Calculated properties

Crystal & Symmetry & System & Functional & Remark & Surface energy [J/m²] \\
\hline
Al3Cu2Ni & P4/mmm & (101) surface, 11.2 Å thin film & LDA & doubtful: it includes the strain energy of another functional's geometry & 1.8 \\
Cu4Ni2Sc & I4/mmm & (101) surface, 11.2 Å thin film & r2SCAN & - & 1.9 \\
ordered Cd0.25Zn0.75S & Cm & (010) surface, 5.8 Å thin film & HSE06 & - & 0.4 \\
Sn2AuPd3Sb6 & R-3 & (0001) surface, 3.8 Å thin film & N12 & doubtful: it includes the strain energy of another functional's geometry & 0.3 \\
Mg5La4Y & P4/mmm & (101) surface, 11.4 Å film & r2SCAN & - & 0.9 \\
NiLa5Te2 & Pbam & (100) surface, 8.1 Å thin film & r2SCAN & - & 0.7 \\
TiSrO3 & P2_1/m & (100) surface, 5.4 Å thin film & SevenNet-l3i5 (machine-learned potential) & - & 0.7 \\
Al2SrTe4 & P4/nbm & (101) surface, 7.7 Å thin film & r2SCAN & - & 0.5 \\
AuNiBaP & P4/nmm & (100) surface, 5.8 Å thin film & HSE06 & doubtful: it includes the strain energy of another functional's geometry & 0.8 \\
ordered Ta0.5Nb0.5C & P4/nmm & (100) surface, 9.4 Å thin film & PBEsol & - & 3.5 \\
NiRuY2 & Fm-3m & (110) surface, 4.7 Å thin film & HSE06 & doubtful: it includes the strain energy of another functional's geometry & 1.3 \\
SrPtAl2Si & I4mm & (100) surface, 6.3 Å film & r2SCAN & - & 1.2 \\